## monoclinic Hf2S3Se [Pm], -2.25% (100) biaxial strain
HSE06+D3 results
remark: without LO-TO splitting
highest zone-center phonon: 339 cm⁻¹

## hexagonal Sc4C2SbAs [P-6m2]
PBEsol results
elastic constant C33: 205.0 GPa
elastic constant C44: 65.50 GPa
Poisson's ratio (Hill average): 0.272
longitudinal speed of sound in a polycrystal: 6.194 km/s
transverse speed of sound in a polycrystal: 3.467 km/s
elastic Debye temperature: 449.8 K

## monoclinic Ga2BAlN3As [Pm]
SCAN results
remark: doubtful: it includes the strain energy of another functional's geometry
energy of mixing from Ga3AlN3As and B3AlN3As in the Pm structure: -97.46 meV/atom

## In4As3Bi [Amm2]
PBEsol results
volume: 30.5 Å³ per atom

## WNiP [P-62m]
AM05 results
remark: doubtful: it includes the strain energy of another functional's geometry
formation energy: -0.48 eV per atom

## rhombohedral MgLa2SiO6 [R-3]
PET-OMat-S (machine-learned potential) results
elastic constant C44: 97.32 GPa
Poisson's ratio (Hill average): 0.245
longitudinal speed of sound in a polycrystal: 6.818 km/s
transverse speed of sound in a polycrystal: 3.961 km/s
elastic Debye temperature: 582.5 K

## tetragonal Na2AlGaSe4 [I-4]
MS2 results
remark: doubtful: it includes the strain energy of another functional's geometry
energy of mixing from NaAlSe2 and NaGaSe2 in the I-42d structure: 0.358 meV/atom

## LiN3 [C2/m]
PET-OMAD-S (machine-learned potential) results
volume: 10.6 Å³ per atom

## Mo2Pd5Ir [Amm2]
HSE06 results
density of states within about 0.4 eV of the Fermi level: 0.542 states/eV per atom
highest zone-centre vibration of the computed cell: 239.2 cm⁻¹
energy of mixing from MoIr3 and MoPd3 in the P63/mmc structure: 8.477 meV/atom

## rhombohedral Si9C [R3m]
HSE06 results
density of states within about 0.2 eV of the Fermi level: 0.017 states/eV per atom

## HfTiRu2 [Fm-3m], +1.2% biaxial strain in the (001) plane
r2SCAN results
density of states within about 0.2 eV of the Fermi level: 0.191 states/eV per atom
energy relative to the unstrained cell: 6.585 meV/atom
mean in-plane stress, positive in tension: 5.510 GPa

## Ti8Mo2NiPt [I4/mmm]
EAM (force field) results
remark: doubtful: the cell is unstable against strain in DFT
shear modulus (Hill average): 46.61 GPa
Young's modulus (Hill average): 125.8 GPa
Poisson's ratio (Hill average): 0.349
longitudinal speed of sound in a polycrystal: 5.373 km/s
transverse speed of sound in a polycrystal: 2.587 km/s
elastic Debye temperature: 340.4 K